DFT results

Within rVV10, Ge on the In site (GeIn) (4-fold site) in In2Te6Zn3 (No. 156) (1 out of 6) (remark: doubtful: the moment doesn't fit the electron count, so bands are partly filled on this k-mesh) is found to have a total spin moment per cell of 0.554 Bohr magnetons and a maximum local spin moment of 0.043 Bohr magnetons. A neutral Hg antisite on the Mn site (HgMn) in HgMnO3 (No. 221) (40-atom host supercell) was studied in HSE06, where its total spin moment per cell equals 21.03 Bohr magnetons and its maximum local spin moment equals 2.558 Bohr magnetons.